formula, space group, case, functional, remark, result
second transition state in the aqueous cleavage of the Ge-O bond of GeF3-OSiH3 (a cluster model of SiGe's oxide) by HF, -, "3 further explicit waters, etchant at 1 mol/L, associative path; at this point: Ge-F forms and H transfer", B3LYP-D4/C-PCM, -, Ge-O distance (bond to the leaving group) 1.761 Å; magnitude of the imaginary frequency 35 cm-1; Ge-F distance (forming bond) 3.188 Å; angle between the forming bond and the bond to the leaving group 70 degrees
ZnO, #186, "wurtzite structure, in shear on (0001) along [1-100], other stresses relaxed", r2SCAN, not checked against measurements, engineering shear strain at the peak stress 31.5 %
"tellurium-doped HfO₂, orthorhombic, space group Pbcn (No. 60), 3.12% cation-site doping", -, "stress-free, one quasi-random Hf31TeO64 cell", PBEsol, not checked against measurements, shortest edge of the pseudocubic cell 4.915 Å; middle edge of the pseudocubic cell 5.209 Å; longest edge of the pseudocubic cell 5.717 Å
"freestanding (111)-oriented Hf₀.₅Zr₀.₅O₂ thin film 5 cation layers thick, cut from the ferroelectric orthorhombic Pca2_1 phase", -, "polar axis c, Hf and Zr in alternate planes, 1×2 cell, with 1 × (F⁻ added on the positive face and O replaced by F on the negative face) per 91 Å² cell", PBEsol on r2SCAN+rVV10 geometries, not checked against measurements; includes the effect of the field from its faces' net charge, "excess energy per surface area (mean of both faces, relative to the crystal and free HF and H2O at 0 K) 1.045 J/m²; energy relative to the bulk monoclinic (P21/c) phase and free HF and H2O at 0 K 351.2 meV per cation; energy change from the bare film (per pair of charges put on the faces, taking up HF and giving off H2O, negative if favorable) -3.460 eV"
the second intermediate in the aqueous cleavage of the Si-N bond of SiF3-NHSiH3 (a cluster model of silicon nitride) by NH2OH (by its O), -, "3 further explicit waters, etchant at 1 mol/L, associative path; at this point: adduct", ωB97M-V/SMD//B3LYP-D4, -, Si-N Wiberg bond order (bond to the leaving group) 0.78; intrinsic atomic orbital charge on the central Si 1.95 e; intrinsic atomic orbital charge on the leaving N -1.20 e; Si-O Wiberg bond order (new bond) 0.60
GaN, #216, "Zn on Ga's site at the intrinsic stacking fault on (111), charge -1", r2SCAN, not checked against measurements, "segregation energy (on the site nearest the fault plane, negative if bound, from the side of the polar fault on which the guest's energy is lower) 0.106 eV; segregation energy (on the lowest site near the fault, negative if bound, from the side of the polar fault on which the guest's energy is lower) -0.004 eV"
"Si(100)-(2×1), with one H on each dimer atom", -, "reaction Si-H* + Hf(MeCp)2Me(OMe) → Si-Hf(MeCp)2(OMe)* + CH4 (ligand exchange on a hydrogen-ended surface), 1.18 nm² cell", ωB97M-V//r2SCAN+rVV10, not checked against measurements; includes a rearrangement after desorption, "overall barrier (largest rise from any state to a later one, desorption included) 1.64 eV"
Ru, P63/mmc, "interstitial O at the prismatic ⟨a⟩ edge dislocation, Burgers vector 1/3⟨11-20⟩, line along [0001], glide plane (1-100), one defect per 8.5 Å of line", PBEsol, -, distance from O to its nearest atom (in the bulk) 1.86 Å; Löwdin charge of O (in the bulk) -0.47 e
bare monoclinic HfO2(-111), -, "etch step SF6(g) → 3 F (each on 1 Hf) + SF3 (near the surface, with no covalent bond to it), where the SF3 is held as a cation (SF6 breaking its S-F bond), 1.31 nm² cell", rev-vdW-DF2//r2SCAN+rVV10, not checked against measurements, adsorption energy before reaction (negative if bound) -0.28 eV
the gas-phase dissociation ZrCl3(NC4H8) → ZrCl2(NC4H8) + Cl, -, ligand: pyrrolidino, r2SCAN-D4//ωB97X-D3(BJ), not checked against measurements, bond dissociation energy at 0 K 5.03 eV
amorphous InGaZnO4 with 6.9 OH per nm², -, "etch step HF(g) → F (on 1 In) + H (on 1 O) (HF splitting its H-F bond, starting over In and O), 1.16 nm² cell", r2SCAN+rVV10, "one patch of a glass that a learned potential made; the surface is metastable, as it has a lower form", zero-point correction to the adsorption energy before reaction 0.08 eV; zero-point correction to the reaction energy (from the separated reactants to the product) 0.11 eV
gaseous Ga(OAc)3, -, name: tris(acetato)gallium, ωB97X-D3(BJ), -, zero-point energy 4.260 eV
the reaction Al(N(CH3)2)(CH3)* → Al(N(CH3)2)* + CH3* on Mo(321), -, -, RPBE//rev-vdW-DF2, this method puts whole depositions too far uphill, reaction energy (each species adsorbed separately) -0.72 eV
the aqueous cleavage of the Si-O bond of Si(OH)F2-OSiH3 (a cluster model of SiO2) by F⁻, -, "2 further explicit waters, etchant at 1 mol/L, associative path", ωB97M-V/SMD//B3LYP-D4, "this method missed its lab check; in ωB97M-V/SMD it lies below a neighboring minimum, so is no barrier from that side", "Gibbs energy of the second transition state relative to the separated reactants (Si-O forms, 25 °C) -0.4 kJ/mol"
O_S in free-standing monolayer penta-PdS₂, -, -, rev-vdW-DF2, not checked against measurements, formation energy when neutral (from O2 gas and α-S) -0.30 eV
amorphous Y2O3 on amorphous SiO2, -, Y atom (bonded to 7 O at 2.25 to 2.64 Å; 2.8 Å into the amorphous Y2O3 from the interface) in a stack, r2SCAN ΔSCF on HSE06 geometries, atoms' shifts narrowly missed their lab check; one small model of the interface, core-level Y 3d binding-energy shift (relative to the mean line inside the amorphous Y2O3) 0.03 eV
a-Si₃N₄ slab terminated by NH₂ (4.3 nm⁻²) and NH (4.3 nm⁻²), -, "reaction [C2H3O2]* + HfCl4 → Cl* + [C2H3O2]HfCl3 at a full inhibitor layer of acetic acid (bound by AcOH + NH2* → C2H3O2* + NH3; 4.3 per nm²), less one molecule per cell,, 1.16 nm² cell, gas at 10 Pa", transition-state theory on ωB97M-V//r2SCAN+rVV10, not checked against measurements; its edge-sharing tetrahedra may be unusually reactive; one patch of a glass that a learned potential made; the slab has a lower form; with estimated vibrations, "log10 of the net rate per site in s⁻¹, ignoring competing reactions (150 °C) -15.6; log10 of the net rate per site in s⁻¹, ignoring competing reactions (250 °C) -10.1; log10 of the net rate per site in s⁻¹, ignoring competing reactions (350 °C) -6.4"
electron-impact dissociative attachment of HfOBr gas forming HfBr and O⁻, -, -, CCSD(T)//ωB97X-D3(BJ), not checked against measurements, thermochemical threshold energy at 0 K 6.12 eV
reaction Ru(Me-amd)2(CO)2* → Ru(CH3NC(CH3)NCH2)(Me-amd)(CO)2* + H* on Al-terminated RuAl(100), -, "Me-amd: N,N'-dimethylacetamidinate", RPBE//rev-vdW-DF2, -, activation barrier from the adsorbed reactant 1.60 eV; energy of the transition state relative to the gas-phase reactant 1.53 eV
C, #227, "recoiling C atom, bonded to 4 C, 184-atom cell at 0 K, kicked along [0.69 1 -0.38], 54° from pointing at a bonded neighbour, on a line that passes 0.8 Å from the C atom 4.3 Å ahead, one trajectory after a recoil of 46.9 eV", PBEsol on r2SCAN geometries, not checked against measurements, potential energy over the perfect crystal's (at the trajectory's highest frame) 36.07 eV
amorphous In-Ga-Zn-O (In:Ga:Zn = 5:1:3), -, "Zn atom (bonded to 4 O at 1.91 to 1.99 Å), defect-free, quenched sample 1", r2SCAN with semicore states, such values missed their lab check; a learned potential made the glass, quadrupole coupling C_Q of ⁶⁷Zn -14.4 MHz
low-cristobalite SiO₂(101) carrying 4.9 single silanol (≡Si–OH) sites per nm², -, "etch step (*CH2)(*O)2SiF + H2O(g) → (*CH2)(*O)SiF(OH) + *OH (H2O breaking the Si-O back bond; CH2 in place of one of the site's O neighbours), 1.63 nm² cell", HSE06-D3(BJ)//r2SCAN+rVV10 with a CCSD(T) cluster correction, not checked against measurements, adsorption energy before reaction (negative if bound) -0.61 eV; reaction energy (from the separated reactants to the product) 0.05 eV
the reaction 2 MoSi2(s) + MoH2Cp2(g) → 3 MoC(s) + 4 SiC(s) + 3 CH4(g), -, -, optB88-vdW//rev-vdW-DF2, "this method missed its lab check, putting depositions too far uphill", electronic reaction energy -6.06 eV; reaction free energy with each gas at 1 bar (200 °C) -7.18 eV; reaction free energy with each gas at 1 bar (300 °C) -7.37 eV; reaction free energy with each gas at 1 bar (400 °C) -7.57 eV
amorphous Al₂O₃ surface with an OH density of 7.2 nm⁻², -, "reaction MoCl5 → MoCl4* + Cl* at a full inhibitor layer of ethanol (bound by EtOH + OH* → C2H5O* + H2O; 5.4 per nm²), 1.11 nm² cell", r2SCAN+rVV10, not checked against measurements; one patch of a glass that a learned potential made; the slab has a lower form; the top may be a constrained point on the way into the layer, "transition-state energy (relative to the separated reactants) 0.20 eV; shift of the transition-state energy by the inhibitor (inhibited less uninhibited surface, each at its best site) 1.96 eV"
amorphous In-Ga-Zn oxide (In:Ga:Zn = 3:1:1), -, "Zn atom (neighbours O at 1.88, 1.95 and 1.96 Å; H at 1.73 Å; nearest metal Zn at 2.89 Å; 1.73 Å from the defect) at an O vacancy holding one H (charge 0; as H on metal; the missing O was bonded to 3 In; nearest metals In at 1.9 Å, In at 2.1 Å, In at 2.5 Å, Zn at 2.6 Å and In at 3.6 Å)", LAK on r2SCAN geometries, a learned potential made the glass; this form is never the stable one in HSE06, net s spin on the atom (in its PAW sphere) 0.002 electrons; net p spin on the atom (in its PAW sphere) 0.006 electrons; net d spin on the atom (in its PAW sphere) 0.006 electrons
gas-phase dissociative ionization e⁻ + SnH3(OSiMe3) → SnH3⁺ + OSiMe3 + 2 e⁻, -, -, PBE0-D3(BJ)//ωB97X-D3(BJ), not checked against measurements, thermochemical threshold energy at 0 K 11.50 eV
Ga vacancy containing extra H near the interface of amorphous Al₂O₃ on amorphous InGaZnO₄, -, 2.2 Å into the amorphous InGaZnO4 from interface 1, HISS, one site in one model; a metastable level in HSE06; the passivant doesn't stay bonded at the defect; includes a wider rearrangement of the stack; an unsure charge correction; its depth differs with its charge; the same calculation in HSE06 missed its lab check, transition level above valence band of amorphous InGaZnO4 (+4/+3) 2.49 eV; transition level above valence band of amorphous InGaZnO4 (-1/-2) 1.88 eV
CH₃NCH₂ on the Al/Ni-terminated (110) surface of NiAl, -, -, optB88-vdW//rev-vdW-DF2, the same calculation in rev-vdW-DF2 missed its lab check, "adsorption energy (negative if bound) -1.18 eV; formation energy (against CH4(g), NH3(g) and H2(g)) 1.87 eV"
Si₃₂P₄O₇₄ model of phosphosilicate glass with one phosphorus atom per eight silicon atoms, -, "one NH3 molecule, at one cell's lowest site, centred 2.22 Å from the nearest atom of the undisturbed glass, closest contact H to O 1.91 Å, at rest", r2SCAN+rVV10, the glass is a bond-switching model, Bader charge of the molecule 0.02 e; longest bond length in the molecule 1.031 Å; largest displacement of an atom of the glass 0.36 Å; strain energy of the glass 1.43 eV
zinc-blende InP, -, "bismuth substitutional on indium, neutral", r2SCAN, -, on-site force constant of Bi (in any direction) 8.6 eV/Å²
"InGaZnO₄:W (R3m, 11.1% substitution on the Ga site, [W] = 1.4×10²¹ cm⁻³)", -, "crystal with Ga and Zn in separate layers, periodic array of neutral dopants, at the undoped r2SCAN lattice, site symmetry m, no spin-orbit coupling", LAK on r2SCAN geometries, "not checked against measurements; another form is close in energy, and other methods may prefer it", mean energy of the lowest minority-spin W d level in the conduction band (above the valence band edge) 4.56 eV; bottom of the lowest minority-spin W d level in the conduction band (above the valence band edge) 4.43 eV; top of the lowest minority-spin W d level in the conduction band (above the valence band edge) 4.64 eV; filling of the lowest minority-spin W d level in the conduction band 0.0 %; share on W of the lowest minority-spin W d level in the conduction band 60 %
uncovered (111) face of rhodium, -, "W atom (in C4O4W; bonded to 4 C, and to 3 Rh of the surface) of reacted W(CO)6 (split into C4O4W (on Rh) and 2 × CO (on Rh)), coverage 1.01 per nm²", RPBE ΔSCF on r2SCAN+rVV10 geometries, "its lab check passed, but had no case like this; its calibration, in a metal, may not carry over; other products may be lower; less sure for a transition metal in a compound", "core-level W 4f7/2 binding energy (from the Fermi level, calibrated to one measured line) 30.95 eV"